Simulation summary

The (11-20) surface of IrCu3 (R-3m) (7.8 Å film) was studied in r2SCAN+SOC (remark: doubtful: it includes the strain energy of another functional's geometry), where its γ_surf equals 2.16 J m-2.
The (100) surface plane of manganese palladium phosphide (MnPdP) (P4/nmm) (film thickness 7.3 Å) was studied in PET-OMat-S (machine-learned potential), where its γ_surf equals 1.33 J m-2.
potassium chromium disulfide(10-10) (P-3m1) (film thickness 6.2 Å) was studied in GGA-PBEsol, where its γ_surf equals 0.53 J m-2.
The (11-20) surface plane of CrIr2Pd intermetallic (R-3m) (film thickness 8.0 Å) was studied in MS-B86bl (remark: doubtful: it includes the strain energy of another functional's geometry), where its γ_surf equals 2.70 J m-2.
The (110) surface of MgCoAs (Pnma) (5.0 Å film) was studied in MACE-MPA-0 (machine-learned potential), where its γ_surf equals 1.10 J m-2.
The (100) surface plane of lead tin sulfide (Pb2SnS3) (Imm2) (film thickness 8.3 Å) was studied in HSE, where its γ_surf equals 0.17 J m-2.
The (0001) surface plane of Sc3Zr intermetallic (P63/mmc) (film thickness 10.1 Å) was studied in r2SCAN+D3(BJ)-ATM, where its γ_surf equals 1.60 J m-2.
Within r2SCAN+D3(BJ)-ATM, the (001) surface plane of LaAuZn2 intermetallic (Cmcm) (film thickness 6.8 Å) (remark: doubtful: it includes the strain energy of another functional's geometry) is found to have a γ_surf of 1.20 J m-2.